Calculated properties

crystal; symmetry; system; theory; result
Cs2PdTe2; Pbam; -; HSE06; computed band gap 1.69 eV
SrBa2SeO6; Fm-3m; P-on-O substitution, 1 in 24; r2SCAN; "mean distance from the doped site to its nearest neighbour 2.164 Å; change in volume per atom 4.525 %"